- ThAu$_{2}$ in P6/mmm, hexagonal: r2SCAN meta-GGA electric field gradient V$_{zz}$ at Au 43.1 ×10²¹ V/m², asymmetry parameter of the electric field gradient at Au 0.00
- SrHgGa$_{2}$Cl$_{8}$ in R$\bar{3}$, rhombohedral: r2SCAN+rVV10 electric field gradient V$_{zz}$ at Hg 0.61 ×10²¹ V/m², asymmetry parameter of the electric field gradient at Hg 0.00, unsigned quadrupole coupling constant (QCC) of Hg 5.75 MHz, highest ν$_{NQR}$(Hg) 2.88 MHz